Computed values

a free-standing ZrO₂ slab (parent phase: monoclinic P21/c, orientation: (1̄11), cation layers: 6) (adsorbate-free) was studied in r²SCAN+rVV10 (remark: not checked against measurements), where its average cation Bader charge in cation layer 1 from the surface (averaged over both surfaces) equals 2.64 e, its average cation Bader charge in cation layer 2 from the surface (averaged over both surfaces) equals 2.68 e and its average cation Bader charge in cation layer 3 from the surface (averaged over both surfaces) equals 2.68 e.
Within LAK on r²SCAN geometries, a Zn atom (bonded to 4 O; 3.92 Å from the defect) at interstitial H (charge +1; as a hydroxyl; nearest metals Ga at 2.4 Å, In at 2.7 Å, Zn at 2.9 Å, In at 2.9 Å and Zn at 3.2 Å) in a-InGaZnO₄ (low density, 4.75 g/cc) (remark: such values missed their lab check; a learned potential made the glass) is found to have a ⁶⁷Zn quadrupole coupling constant (C_Q) of 43.7 MHz.
cyclo[C(CH2CH3)CH2CH2CH2CH] adsorbed on Ru(10-11) was studied in rev-vdW-DF2, where its shortest C-Ru distance (adsorbate C, surface Ru) equals 2.14 angstrom and its longest intra-adsorbate C-C bond length equals 1.53 angstrom.
Within r2SCAN, polar orthorhombic ZrO₂ (space group 29) with cation-site Ga at 6.25% and compensating O vacancies on 1.56% of the O sublattice (coherently strained (001) film, +2% biaxial, disorder represented by one Zr₃₀Ga₂O₆₃ quasirandom cell, single ferroelectric domain, 1-axis long, 3-axis parallel to the fluorite-referenced polarization) (remark: not checked against measurements; the polar phase is strongly distorted) is found to have an effective piezoelectric coefficient d33,f of a clamped film along the film normal of -5.19 pm/V.
I atom transfer from adsorbed AlHI to the Al-terminated Al₃Ta(110) surface, leaving AlH* was studied in r²SCAN+rVV10//rev-vdW-DF2 (remark: this method puts whole depositions too far uphill), where its reaction energy with each species adsorbed separately equals 0.53 eV.
Within r²SCAN+rVV10, tetrakis(tert-butoxo)hafnium adsorbed on Pt (111), bare (in-plane cell area 1.67 nm²) (remark: its electronic state is in doubt) is found to have a molecular adsorption energy (negative if bound) of -2.79 eV.
An Ir dopant on a C site (IrC) in 3C-silicon carbide was studied in r²SCAN with HSE06 band edges, where its most positive thermodynamically stable charge state equals 1 e and its q_min (lowest stable charge state) equals 0.00 e.
SnCl₄(PH₃) → SnCl₄ + PH₃ (gas phase) was studied in ωB97M-V//ωB97X-D3(BJ) (remark: not checked against measurements), where its bond dissociation energy (BDE) at 0 K equals 0.05 eV.
Within rev-vdW-DF2, Fe(PH₃)(CO)₄ in the solid state (molecular crystal, space group Cc, 2 formula units per primitive cell) (remark: this method missed its lab check on differences between like compounds; melting and decomposition are ignored; this method overstates metal-organics' vapor pressures, on average over tenfold; this functional's sublimation energies depend on the pseudopotentials) is found to have a log10 of the vapor pressure in Pa at -50 °C of -1.2, a log10 of the vapor pressure in Pa at 0 °C of 1.9, a log10 of the vapor pressure in Pa at 25 °C of 3.0, a log10 of the vapor pressure in Pa at 50 °C of 4.0 and a sublimation temperature at 1 Torr vapor pressure of 278 K.
Within r²SCAN+rVV10, initially bare cubic TaN(100), after replacing 1.3 N per nm² by 3 F each (0.77 nm² cell) (remark: r2SCAN+rVV10's magnetism here may be an artefact; the starting surface has a lower form) is found to have a number of severed backbonds in the slab cell of 0.0.
A Cl atom (bonded to Zr; one of 4 alike) of intact adsorbed ZrCl4 on α-cristobalite SiO2(101) with 4.9 F per nm² (coverage 0.61 per nm²) was studied in r²SCAN on r²SCAN+rVV10 geometries, where its atoms-in-molecules (AIM) charge on Cl in the ground state equals -0.56 e, its q_Bader(Cl) with the core hole (hole charge included) equals 0.12 e, its increase in the adsorbate's Bader electron population with the core hole (an overestimate of the charge transfer) equals 0.04 and its peak-to-peak variation of the initial-state chlorine 2p3/2 shift among like atoms equals 0.10 eV.
the reaction HCl* → Cl* + H* on Si-terminated CoSi2(111) precovered with 5.4 SiCl per nm² (slab cell with a surface area of 1.12 nm²) was studied in optB88-vdW//rev-vdW-DF2 (remark: the same calculation in rev-vdW-DF2 missed its lab check on clean surfaces' barriers), where its transition-state energy relative to the adsorbed reactant equals 0.31 eV, its ETS − E(separately adsorbed products) equals 0.86 eV, its apparent activation energy relative to the gas-phase reactant equals -0.05 eV and its TS energy shift, covered minus clean surface, gas-referenced equals -0.07 eV.
Within r²SCAN+rVV10, the etch step (*Si)SiF3 → *SiF + SiF2(g) (SiF2 leaving; once the site has reacted with 2 HF) on Si(111) whose top-layer Si atoms each carry one H (1.15 nm² slab cell) is found to have a length of the newly formed Si-F bond in the product of 1.63 angstrom.
the reaction Rh(acac)(cod)* → Rh(cyclo[CH2CH2CHCHCH2CHCHCH])(acac)* + H* on Rh(111) precovered with 2.5 CH3 per nm² (1.57 nm² cell, acac: acetylacetonate, cod: 1,5-cyclooctadiene) was studied in harmonic transition-state theory on r²SCAN+rVV10//rev-vdW-DF2 (remark: the same calculation in rev-vdW-DF2 missed its lab check on clean surfaces' barriers; the layer rearranges into a higher form than its reference, and a lower one may exist; the search may have missed a lower arrangement of the layer; the slab's lower magnetic state isn't used; may be too fast, as any rise to the separated fragments isn't counted), where its log10 of the forward rate constant in s⁻¹ at 200 °C equals 5.6, its log10 of the forward rate constant in s⁻¹ at 300 °C equals 6.8 and its log10 of the forward rate constant in s⁻¹ at 400 °C equals 7.7.
Ca-Ti co-doped h-BN-like AlN (25% Ca, 25% Ti of cation sites), constrained to be planar (fully relaxed, single Al₂₄Ca₁₂Ti₁₂N₄₈ SQS) was studied in r²SCAN+rVV10, where its average Bader charge of Al equals 2.50 e, its average Bader charge of Ca equals 1.41 e, its average Bader charge of Ti equals 2.03 e and its average Bader charge of N equals -2.11 e.
An O atom (bonded to 2 Ga and 2 Zn; 3.21 Å from the defect) at an O vacancy (charge 0; the missing O was bonded to 1 In, 1 Ga and 2 Zn; nearest metals Ga at 1.4 Å, Zn at 1.4 Å, In at 2.5 Å, Zn at 2.7 Å and Zn at 3.4 Å) in a-InGaZnO (In:Ga:Zn = 1:3:2) was studied in LAK on r²SCAN geometries (remark: such values missed their lab check; a learned potential made the glass), where its C_Q (e²qQ/h) of ¹⁷O equals -2.51 MHz.